With DFT (r2SCAN), we obtain for MgCo₂Zn₃Si₂ (P3m1, No. 156) a cell parameter a of 3.898 angstrom, a c-axis lattice parameter of 8.185 angstrom, a crystallographic density D_x of 6.082 g/cm³, an average distance from each atom to its closest neighbor of 2.416 angstrom and an average distance between Si and its 3 nearest neighbours of 2.251 angstrom.
Calculations on GaVO4 (I-4) with hybrid DFT (HSE06) yield a cell parameter a of 5.564 angstrom, a c-axis lattice parameter of 8.058 angstrom, a crystallographic density D_x of 2.458 g/cm³, an average distance from each atom to its closest neighbor of 1.712 angstrom and an average distance between V and its 4 nearest neighbours of 1.691 angstrom.